a-SiO<sub>2</sub> slab with 4.1 surface OH per nm², reaction O-H* + Mo(cht)(CO)3 → O-Mo(CO)3(cht·H)* (Mo(cht)(CO)3 = tricarbonyl(cycloheptatriene)molybdenum) at a full inhibitor layer of (dimethylamino)trimethylsilane (bound by SiMe3(NMe2) + H* → SiC3H9* + C2H7N; 2.8 per nm²), less one molecule per cell,, cell footprint 1.45 nm²
functional: rev-vdW-DF2//r²SCAN+rVV10
remark: not checked against measurements; one patch of a glass that a learned potential made; the slab has a lower form
energy change of reaction from isolated reactants to adsorbed products: 0.03 eV

c-[CCCH<sub>2</sub>CH<sub>2</sub>CCHCH<sub>2</sub>CH]* + O* → c-[CCCH<sub>2</sub>CH<sub>2</sub>CCCH<sub>2</sub>CH]* + OH* on Rh(211)
functional: r²SCAN+rVV10//rev-vdW-DF2
remark: not checked against measurements; the slab's lower magnetic state isn't used
surface reaction energy ΔE, each adsorbate in its own cell: -0.88 eV

the reaction BH3* → BH2* + H* on Mo(110) precovered with 8.9 Cl per nm², 1.12 nm² cell
functional: r²SCAN+rVV10//rev-vdW-DF2
remark: not checked against measurements; the layer rearranges into a higher form than its reference, and a lower one may exist
surface reaction energy ΔE, each adsorbate in its own cell: -0.30 eV

Ru(0001), with a quarter layer of O in hcp hollows (2×2), reaction H2 → H* + H* (with one H going to the surface's O), 1.01 nm² cell
functional: rev-vdW-DF2//r²SCAN+rVV10
remark: not checked against measurements
energy change from isolated reactants to adsorbed products, surface annealed: -0.34 eV

elementary step AlCl₃* → AlCl₂* + Cl* at the Al/Sc-terminated (111) surface of Al₃Sc
functional: r²SCAN+rVV10//rev-vdW-DF2
remark: this method puts whole depositions too far uphill
surface reaction energy ΔE, each adsorbate in its own cell: -0.25 eV

otherwise clean Si(001)-2×1 with one C atom substituted at the nearest equivalent top-layer site that is not bonded to the site, reaction SiH2* → SiH* + H* (decomposition of an adsorbed fragment; the group's H moves to a surface Si atom that is two bonds from its site) bridging the two atoms of one dimer (Si and Si), cell cross-section 2.36 nm² parallel to the surface
functional: rev-vdW-DF2//r²SCAN+rVV10
remark: not checked against measurements
ΔE<sub>r</sub> to the product at the lowest-energy site found: -0.34 eV

Si<sub>2</sub>H<sub>6</sub>* → SiH<sub>3</sub>SiH<sub>2</sub>* + H* on Si-terminated C54-TiSi<sub>2</sub>(111) with 8.8 Br/nm² preadsorbed, 1.36 nm² of surface per periodic cell
functional: RPBE//rev-vdW-DF2
remark: not checked against measurements; the surface itself rearranges; the layer rearranges into a higher form than its reference, and a lower one may exist; an adsorbed state may be short-lived; the layer has a lower arrangement that the search missed; the search may have missed a lower arrangement of the layer; may include a further rebuilding of the surface; the layer is metastable
surface reaction energy ΔE, each adsorbate in its own cell: 1.23 eV

dissociation of adsorbed Ta(CH<sub>3</sub>)<sub>2</sub>(NH<sub>3</sub>)Cl<sub>2</sub> to adsorbed Ta(CH<sub>3</sub>)(NH<sub>3</sub>)Cl<sub>2</sub> and CH<sub>3</sub> on N-terminated ε-TaN(10-11)
functional: r²SCAN+rVV10//rev-vdW-DF2
remark: this method puts whole depositions too far uphill
surface reaction energy ΔE, each adsorbate in its own cell: -0.72 eV

breakdown of Ti(CH<sub>3</sub>)Cl already adsorbed on N/Ti-terminated TiN(100) into TiCl* and CH<sub>3</sub>*
functional: rev-vdW-DF2
remark: this method puts whole depositions too far uphill
surface reaction energy ΔE, each adsorbate in its own cell: 1.48 eV

the reaction Ir(CH2CHCHCH2)(Cp)* → Ir(CH2CHCHCH2)* + (Cp)* on Ir(111)
functional: optB88-vdW//rev-vdW-DF2
remark: this method puts whole depositions too far uphill
surface reaction energy ΔE, each adsorbate in its own cell: -2.86 eV

pristine Pt(111), reaction [C2H4O]H* + HfCl4 → [C2H4O]HfCl3* + HCl at a full inhibitor layer of ethanol (bound by EtOH → C2H5O* + ½ H2; 4.2 per nm²), cell footprint 1.67 nm²
functional: optB88-vdW//r²SCAN+rVV10
remark: not checked against measurements; the reference layer relaxed to a lower form
ΔE<sub>rxn</sub> (separated reactants → separated products): -0.25 eV

reaction AlCpI* → Al(Cp)* + I* on Al/Ir-terminated IrAl(110)
functional: optB88-vdW//rev-vdW-DF2
remark: this method puts whole depositions too far uphill
surface reaction energy ΔE, each adsorbate in its own cell: -0.13 eV

amorphous HfO<sub>2</sub> with an unpassivated surface, etch step F2(g) → 2 F (together on 1 Hf) (F2 breaking its F-F bond), simulation cell with a 1.19 nm² cross-section parallel to the surface
functional: r²SCAN+rVV10
remark: not checked against measurements; one patch of a glass that a learned potential made
E(product) − E(separated reactants): -3.97 eV

Si(100)-(2×1), with one H on each dimer atom, etch step (*O)2(*SiH)SiH + H(g) → (*O)(*SiH)SiH2 + *O• (H• breaking the Si-O back bond, from the Si side; O inserted in two of its back bonds), 1.18 nm² cell
functional: r²SCAN+rVV10
remark: not checked against measurements; other bonds change too
E(product) − E(separated reactants): -1.75 eV

bond cleavage in MoO<sub>2</sub>(NH<sub>2</sub>)Cl* yielding MoO<sub>2</sub>(NH)Cl* and H* on the Mo/N-terminated (001) facet of β-phase Mo<sub>2</sub>N
functional: r²SCAN+rVV10//rev-vdW-DF2
remark: this method puts whole depositions too far uphill; the program warned about an electronic state
surface reaction energy ΔE, each adsorbate in its own cell: 0.48 eV

dissociation of adsorbed Co(CH<sub>2</sub>CHCH<sub>2</sub>)(CO) into adsorbed Co(CH<sub>2</sub>CHCH<sub>2</sub>) and CO on the Si-terminated CoSi<sub>2</sub>(111) surface
functional: optB88-vdW//rev-vdW-DF2
remark: this method puts whole depositions too far uphill
surface reaction energy ΔE, each adsorbate in its own cell: -0.34 eV

Si0.5Ge0.5(100)-(2×1), with one H on each dimer atom, reaction Ge-H* + SiH4 → Ge-SiH3* + H2, 1.22 nm² cell
functional: r²SCAN+rVV10
remark: not checked against measurements; one random arrangement of the alloy
energy change of reaction from isolated reactants to adsorbed products: -0.31 eV
ΔE<sub>rxn</sub> (separated reactants → separated products): -0.29 eV
by-product desorption energy: 0.02 eV

bare GaN(10-10), reaction NH3(g) → NH2* + H* (dissociative adsorption; NH2 goes to the Al atom and H to the N atom) at two bonded surface atoms (bare Al and bare N), cell cross-section 1.32 nm² parallel to the surface
functional: r²SCAN+rVV10
remark: not checked against measurements; a state may be no true minimum
energy of the product relative to the separated reactants: -2.32 eV

organosilicate glass (SiCOH) with 25% of the bridging O atoms replaced by CH<sub>2</sub> (Si<sub>32</sub>C<sub>16</sub>O<sub>48</sub>H<sub>32</sub> supercell), reaction Si-O + H2O → Si-OH + H-O of one molecule with one Si-O bond, a single typical 1.63 Å bond between the attacked Si (bound to 4 O) and the leaving O (bound to 2 Si, bond angle 144°)
functional: r²SCAN on r²SCAN+rVV10 geometries
remark: the same calculation in r2SCAN+rVV10 missed its lab check on reaction energies; the glass is a bond-switching model
reaction energy relative to the gas-phase molecule and the pristine glass (negative = exothermic): 0.77 eV

OH/NH-terminated β-Si<sub>3</sub>N<sub>4</sub>(0001) (6.0 OH/nm², 6.0 NH/nm²), etch step (*N)2SiF2 + HF(g) + NH3(g) → (*N)SiF3 + *NH + NH3(g) (HF breaking the Si-N back bond, with NH3 as the proton's relay; once the site has reacted with 1 HF; the site also has a dative bond to *NH2), computational cell spanning 1.50 nm² in the surface plane
functional: RPBE//r²SCAN+rVV10
remark: not checked against measurements; the surface is metastable, as it has a lower form
ΔE (separated reactants → separated products): 0.11 eV
adsorbed product complex energy with respect to the isolated reactants: -0.24 eV

SiBr<sub>3</sub>I(a) → SiBr<sub>2</sub>I(a) + Br(a) on the Si-terminated (10-12) face of NbSi<sub>2</sub>
functional: RPBE//rev-vdW-DF2
remark: not checked against measurements
surface reaction energy ΔE, each adsorbate in its own cell: -1.16 eV

WO<sub>2</sub>Cl<sub>2</sub>(a) + Si(a) → WO<sub>2</sub>Cl(a) + SiCl(a) on tetragonal WSi<sub>2</sub>(112) (Si-terminated)
functional: optB88-vdW//rev-vdW-DF2
remark: this method puts whole depositions too far uphill
surface reaction energy ΔE, each adsorbate in its own cell: -0.26 eV

*SiCl<sub>3</sub>F → *SiCl<sub>2</sub>F + *Cl on the Co/Si-terminated CoSi(100) facet
functional: optB88-vdW//rev-vdW-DF2
remark: not checked against measurements
surface reaction energy ΔE, each adsorbate in its own cell: -1.10 eV

borosilicate glass with four B to 15 Si (modelled as Si30B8O72), reaction B-O + NH3 → B-NH2 + H-O of one molecule with one B-O bond, at one 1.36 Å bond picked as typical, with the attacked B bonded to 3 O, and the leaving O to 1 B and 1 Si at an angle of 145° to the bond
functional: r²SCAN on r²SCAN+rVV10 geometries
remark: the same calculation in r2SCAN+rVV10 missed its lab check on reaction energies; the glass is a bond-switching model
reaction energy relative to the gas-phase molecule and the pristine glass (negative = exothermic): 0.49 eV

breakdown of Rh(CH<sub>3</sub>)(CO)<sub>2</sub> already adsorbed on Al/Rh-terminated RhAl(110) into Rh(CO)<sub>2</sub>* and CH<sub>3</sub>*
functional: r²SCAN+rVV10//rev-vdW-DF2
remark: this method puts whole depositions too far uphill
surface reaction energy ΔE, each adsorbate in its own cell: -0.52 eV

dissociation of adsorbed RhCl(CO)<sub>2</sub> into adsorbed Rh(CO)<sub>2</sub> and an adsorbed Cl atom on Si-terminated MnP-type RhSi(011) (axes b < a < c)
functional: r²SCAN+rVV10//rev-vdW-DF2
remark: this method puts whole depositions too far uphill
surface reaction energy ΔE, each adsorbate in its own cell: -0.65 eV

amorphous TiO2 with 4.1 OH per nm², reaction O-H* + HfCl4 → O-HfCl3* + HCl at a full inhibitor layer of ethanol (bound by EtOH + OH* → C2H5O* + H2O; 4.1 per nm²), less one molecule per cell,, 1.46 nm² cell
functional: ωB97M-V//r²SCAN+rVV10
remark: not checked against measurements; one patch of a glass that a learned potential made
ΔE<sub>rxn</sub> (separated reactants → separated products): -0.72 eV

TaI<sub>5</sub>(a) → TaI<sub>4</sub>(a) + I(a) on the Al-terminated (110) face of Al<sub>3</sub>Ta
functional: r²SCAN+rVV10//rev-vdW-DF2
remark: this method puts whole depositions too far uphill
surface reaction energy ΔE, each adsorbate in its own cell: -1.22 eV

the reaction Ti(C2H4)Br3* → TiBr3* + C2H4* on Al-terminated Al3Ti(110)
functional: RPBE//rev-vdW-DF2
remark: this method puts whole depositions too far uphill; the program warned about an electronic state
surface reaction energy ΔE, each adsorbate in its own cell: 0.32 eV

reaction Cu(dmap)2* + H* → Cu(dmap)* + Hdmap* on Al-terminated θ-CuAl2(001), Hdmap: 1-dimethylamino-2-propanol, dmap: 1-dimethylamino-2-propoxide
functional: RPBE//rev-vdW-DF2
remark: this method puts whole depositions too far uphill
surface reaction energy ΔE, each adsorbate in its own cell: 0.04 eV

wurtzite CoO(0001) with 5.7 bridging OH per nm² (a model of cobalt's native oxide), reaction Ru(EtCp)2 → C14H17Ru* + H* (by C-H scission; Ru(EtCp)2 = bis(ethylcyclopentadienyl)ruthenium) at a full inhibitor layer of acetic acid (bound by AcOH + OH* → C2H3O2* + H2O; 5.7 per nm²), 1.40 nm² cell
functional: r²SCAN+rVV10
remark: not checked against measurements
energy change of reaction from isolated reactants to adsorbed products: 1.76 eV

amorphous Si<sub>42</sub>C<sub>10</sub>O<sub>64</sub> cell representing H-free SiOC with 9 at.% C, reaction Si-O + HCl → Si-Cl + H-O of one molecule with one Si-O bond, mean of representative bonds, n = 3
functional: rev-vdW-DF2 on r²SCAN+rVV10 geometries
remark: the same calculation in r2SCAN+rVV10 missed its lab check on reaction energies; the glass is a bond-switching model; at some sites the attacked bond doesn't fully break
reaction energy relative to the gas-phase molecule and the pristine glass (negative = exothermic): 1.08 eV